According to HSE06 on r²SCAN geometries, interstitially incorporated Mo in amorphous La₂O₃ (defect charge +1, ensemble average over cells) (remark: not checked against measurements; a learned potential made the glass; a saddle is unconfirmed; a lower path may be missing) has a barrier to migrate 10 Å from its lowest site of 3.03 eV.
According to HSE06 on r²SCAN geometries, an interstitial Ti solute atom in organically modified silicate glass (SiCOH) with two methyl groups to every three Si (defect charge +1, ensemble average over cells) (remark: not checked against measurements; the glass is a bond-switching model; an electronic state is unsure; a lower path may be missing) has a barrier to migrate 10 Å from its lowest site of 2.56 eV.
At the r2SCAN level, an interstitial Fe solute atom in organically modified silicate glass (SiCOH) with two methyl groups to every three Si (defect charge +1, ensemble average over cells) (remark: not checked against measurements; the glass is a bond-switching model) shows a barrier to migrate 10 Å from its lowest site of 0.80 eV.
At the r2SCAN level, interstitially incorporated Rh in amorphous GeS₂ (defect charge 0, ensemble average over cells) (remark: not checked against measurements; a learned potential made the glass; the guest binds to a flaw of the glass in some cells; a lower path may be missing; the glass settles at the lowest site, which raises the barrier) shows a barrier to migrate 10 Å from its lowest site of 2.05 eV.